DFT results

DFT (PBE) run on ferrous sulfide (FeS), Au-on-Fe substitution (Au(Fe)) in a sheet, 25% Au-doped finished: WF = 4.60 eV
DFT (PBE) run on hexagonal close-packed rhenium, (11-20) face, 6.9 Å thick film finished: WF = 4.71 eV; vs experiment: work function = 5.08 eV (single crystal, (11-20) face, clean surface, field emission)